Calculated properties

| Compound | Case | Functional | Remark | Result |
|---|---|---|---|---|
| tetragonal (P42/nmc) ZrO2 with Al on 6.25% of the cation sites and H on 3.12% of the anion sites | stress-free, one quasi-random Zr30Al2O62H2 cell | LDA | the same calculation in r2SCAN+rVV10 missed its lab check | average clamped static dielectric constant 36.0; lowest principal static κ at fixed strain 20.6; intermediate principal value of the clamped static dielectric tensor 38.8; maximum principal value of the clamped static dielectric tensor (constant strain) 48.6 |
| SiH2I2* dissociation into SiHI2* and H* on Si-terminated NbSi2(10-12) with 5.2 preadsorbed I atoms per nm² | 1.53 nm² cell | harmonic transition-state theory on rev-vdW-DF2 | this method missed its lab check on clean surfaces' barriers; the surface itself rearranges; any barrier to entering the layer is left out | log₁₀ of the reaction probability per gas-surface collision at 300 °C, without blocking by the layer -4.5 |